Task: estimate the rev-vdW-DF2 result for CH2CHCCH adsorbed on Al/Ir-terminated IrAl(110).
Answer: smallest bond length between C of the adsorbate and Ir of the surface 2.08 Å, smallest bond length between C of the adsorbate and Al of the surface 2.23 Å, longest carbon-hydrogen bond length in the adsorbate 1.10 Å and longest C-C bond length in the adsorbate 1.51 Å

Q: What does rev-vdW-DF2 give for CH2CHCHC adsorbed on the Ir (111) facet?
A: The smallest bond length between C of the adsorbate and Ir of the surface is 1.99 Å, the longest C-C bond length in the adsorbate is 1.48 Å and the longest carbon-hydrogen bond length in the adsorbate is 1.10 Å.

Task: estimate the r²SCAN+rVV10 result for AlMe3 adsorbed on bare IrO2(110) (coverage 0.83 per nm², intact) (remark: the thin slab distorts; at best metastable, as a reacted form is lower in r2SCAN+rVV10).
Answer: shortest C_ads–Ir_surf bond distance 2.41 Å, shortest H_ads–Ir_surf bond distance 1.96 Å, largest Δd(C-H) on adsorption 0.037 Å and largest Δd(Al-C) on adsorption -0.023 Å

Q: What does rev-vdW-DF2 give for a cyclo[CCCHCHCHCHCHCH] adsorbate on IrSi(011) with Si termination (axes b < a < c)?
A: The smallest bond length between C of the adsorbate and Ir of the surface is 2.02 Å, the smallest bond length between C of the adsorbate and Si of the surface is 1.94 Å and the longest C-C bond length in the adsorbate is 1.56 Å.